With transition-state theory on r2SCAN+rVV10, we obtain for the etch step F2(g) → F (on a further Si and a further Si) + F (on the site's neighbour Si), with the surface's Si-Si parted (the first reaction of F2 near the Si-Si dimer bond of (*O)2(*SiF)SiF; O inserted in two of its back bonds) on Si(100)-(2×1), with one F on each dimer atom (1.18 nm² cell) (remark: this method missed its lab check on barriers; another bond may react more easily) a base-10 logarithm of the reaction rate in s⁻¹ per unoccupied site, starting from the gaseous reactant at 1 Torr and 250 °C of 4.4 and a base-10 logarithm of the reaction rate in s⁻¹ per unoccupied site, starting from the gaseous reactant at 1 Torr and 600 °C of 4.2.

With transition-state theory on HSE06-D3(BJ)//r2SCAN+rVV10 with a CCSD(T) cluster correction, we obtain for the etch step (*O)Si(OH)3 + H2O(g) → *OH + Si(OH)4(g) (H2O breaking the last Si-O back bond, with a neighbouring group of the surface as the proton's relay; once the site has reacted with 2 H2O) on amorphous SiO2 surface bearing 4.1 OH per square nanometer (initial d(Si-O) = 1.61, 1.61, 1.63, 1.65 Å at the reacting Si, 1.63 Å bond broken, cell area 1.45 nm²) (remark: r2SCAN+rVV10 missed its lab check on barriers; one patch of a glass that a learned potential made; one site of one small amorphous model; the products lie above the transition state; the surface is metastable, as it has a lower form) a base-10 logarithm of the reaction rate in s⁻¹ per unoccupied site, starting from the gaseous reactant at 1 Torr and 25 °C of -15.3, a base-10 logarithm of the reaction rate in s⁻¹ per unoccupied site, starting from the gaseous reactant at 1 Torr and 250 °C of -8.6, a base-10 logarithm of the reaction rate in s⁻¹ per unoccupied site, starting from the gaseous reactant at 1 Torr and 600 °C of -4.9, a log10 of the elementary-step rate constant in s⁻¹ from the adsorbed state at T = 25 °C of -14.8, a log10 of the elementary-step rate constant in s⁻¹ from the adsorbed state at T = 250 °C of -3.9 and a log10 of the elementary-step rate constant in s⁻¹ from the adsorbed state at T = 600 °C of 1.8.